Mg2B [P-3m1] by HSE (remark: without LO-TO splitting) => highest Γ-point phonon frequency 841 1/cm
Mg2LuAg [F-43m] by r²SCAN (remark: without LO-TO splitting) => highest Γ-point phonon frequency 257 1/cm
Cd4S2SeTe [R3m], uniaxial [1-100] strain of +1.5% by GGA-PBEsol (remark: without LO-TO splitting) => highest Γ-point phonon frequency 284 1/cm
Ge5SSeTe3 [R3m] by HSE (remark: without LO-TO splitting) => highest Γ-point phonon frequency 308 1/cm